Calculated properties

HSE06 hybrid DFT predicts that Al3LaMg4 (space group P4/mmm, tetragonal) has an energy of formation of -0.2 eV per atom.
BEEF-vdW gives NbS6Se4Sn4 (space group P3m1, trigonal) an energy of formation of -0.5 eV per atom.
HSE06 hybrid DFT gives LaYCu2Si2 (space group P-3m1) (remark: doubtful: it includes the strain energy of another functional's geometry) an energy of formation of -0.7 eV per atom.
PET-OMat-S (machine-learned potential) gives YPdGeSi (space group Cmcm) an energy of formation of -0.8 eV per atom.
DFT (PBEsol) predicts that ordered Mg1.5Zn0.5Cu (space group Cmmm, orthorhombic) has an energy of formation of -0.1 eV per atom.
TPSS gives Ca2FeO6Ta (space group P4/mmm, tetragonal) (remark: doubtful: it includes the strain energy of another functional's geometry) an energy of formation of -2.6 eV per atom.
SevenNet-0 (machine-learned potential) gives AlBa2BiO6 (space group Fm-3m, cubic) an energy of formation of -2.2 eV per atom.
rev-vdW-DF2 predicts that MoS4Se2V2 (space group P3m1, trigonal) has an energy of formation of -0.9 eV per atom.